DFT results

- O dangling bond (backed by two Hf) near the interface of amorphous HfO<sub>2</sub> on monolayer WSe<sub>2</sub>, 1.4 Å into the a-HfO<sub>2</sub> from interface 2: HSE06+D3(BJ) (remark: one site in one model; shallow levels aren't counted) most stable charge state from VBM to CBM of ML WSe<sub>2</sub> -1 e